DFT results

## HfO2 (P21/c), Cu migration by the interstitial mechanism, monoclinic, charge +1
r2SCAN meta-GGA results
migration barrier (within the (1 0 0) plane): 1.86 eV
upper bound on the migration barrier (in all three dimensions): 2.55 eV

## Ag2 F2 O6 Se2 Zr1 (No. 64), O vacancy defect, at (x, y, z) = (0.18, 0.07, 0.49), Wyckoff 16g
r²SCAN with HSE06 band edges results
remark: further charges may be stable
unpaired electrons (charge +2): 0.00
unpaired electrons (charge +1): 1
unpaired electrons (charge 0): 0.00

## strontium tungstate (SrWO₄) (No. 125), substitutional F impurity at the O site
r²SCAN with HSE06 band edges results
remark: further charges may be stable
zero phonon line (hole capture at charge 0): 4.17 eV
relaxation energy (hole capture at charge 0): 0.69 eV
mean phonon energy (hole capture at charge 0): 87 meV
lower bound on the Huang Rhys factor (hole capture at charge 0): 7.9
classical barrier to nonradiative capture (hole capture at charge 0): 4.43 eV
emission peak if radiative (hole capture at charge 0): 3.48 eV

## Mo3 Sb2 V3 (No. 155), (112̄0) slab, 2 Sb termination above 2 V
r2SCAN meta-GGA results
work function: 4.59 eV

## monoclinic zirconia (No. 14), interstitial Ru (Ruᵢ) diffusion, 4+ charge state, unpaired electrons: 2
HSE06 hybrid DFT results
migration barrier (along [1 0 1]): 2.85 eV

## CdGa4Sb4Se (R3m), N on Se's site, in the growth that favours it most
r²SCAN+rVV10 with HSE06 band edges results
formation energy with Fermi level at valence band top (charge 0): 1.95 eV
formation energy with Fermi level at valence band top (charge -1): 1.97 eV

## Ba3 Gd2 O7 (No. 139)
r2SCAN meta-GGA results
formation energy: -2.91 eV/atom

## Rb2PtCl6 (Fm-3m), interstitial H
r²SCAN+rVV10 with HSE06 band edges results
unpaired electrons (charge +1): 0.00
unpaired electrons (charge 0): 1
unpaired electrons (charge -1): 0.00

## ilmenite-type magnesium metastannate, substitutional Al impurity at the Sn site
r²SCAN with HSE06 band edges results
remark: further charges may be stable
transition level above valence band (0/-1): 1.82 eV
transition level below conduction band (0/-1): 2.69 eV

## rutile tin dioxide, pair made of a substitutional In impurity at the Sn site and a substitutional N impurity at the O site
PBE0 results
remark: In_Sn–N_O(+4) may not be converged
transition level above valence band (+4/+3): 1.56 eV

## ordered Mg₀.₁₂₅Zn₀.₈₇₅O (No. 156), (112̄0) slab, half a layer of Zn₄O₄ termination above MgZn₃O₄
r2SCAN meta-GGA results
tensile surface stress averaged over directions: -0.7 N/m

## TaNb2Mo3 (P4/mmm), (100) surface, ending in 3 Mo over TaNb2
r2SCAN meta-GGA results
work function: 3.87 eV